{"compound": "TaNi6Sn", "space_group": "P4/mmm", "system": "-2% biaxial strain in the (110) plane", "method": "PET-OMat-S (machine-learned potential)", "frequency of the lowest Γ-point optical mode (negative values denote imaginary frequencies) [1/cm]": 117.3}